Calculated properties

GaCo$_3$Fe$_2$ (P$\bar{3}$m1), (0001) plane strained biaxially by +3%, remaining dimensions unchanged by MACE-MPA-0 (machine-learned potential) -> E(ε) − E(0) 31.14 meV/atom, average in-plane stress (tensile positive) 13.09 GPa
SiS (Cmc2$_1$), under uniaxial strain of +1.5% in the [100] direction by r²SCAN+D3(BJ) -> E(ε) − E(0) 2.586 meV/atom, uniaxial stress σ (positive in tension) 2.501 GPa
AlRh$_2$Ta (P4/mmm), under uniaxial strain of -2% in the [110] direction by PET-MAD-S 1.6 (machine-learned potential) -> E(ε) − E(0) 3.598 meV/atom, uniaxial stress σ (positive in tension) -3.958 GPa
Si3Ge7 (I-4m2), +2.4% uniaxial strain along [100] by GGA-PBEsol -> E(ε) − E(0) 4.952 meV/atom, uniaxial stress σ (positive in tension) 3.046 GPa
Ni$_5$Ir (C2/m), under uniaxial strain of -1.6% in the [001] direction by PET-OMat-S (machine-learned potential) -> E(ε) − E(0) 2.663 meV/atom, uniaxial stress σ (positive in tension) -4.736 GPa
rhombohedral AlBiO$_3$ (R3c), under uniaxial strain of +2.4% in the [11$\bar{2}$0] direction by GGA-PBEsol -> E(ε) − E(0) 4.193 meV/atom, uniaxial stress σ (positive in tension) 5.331 GPa
ordered In$_{0.2}$Al$_{0.8}$As$_{0.8}$Sb$_{0.2}$ (I$\bar{4}$m2), (001) in-plane biaxial strain of +1.6% by GFN1-xTB (tight binding) -> E(ε) − E(0) 1.399 meV/atom, average in-plane stress (tensile positive) 0.562 GPa
coesite (SiO$_2$) (C2/c), (010) in-plane biaxial strain of +0.8% by PET-MAD-S 1.6 (machine-learned potential) -> E(ε) − E(0) 1.049 meV/atom, average in-plane stress (tensile positive) 1.832 GPa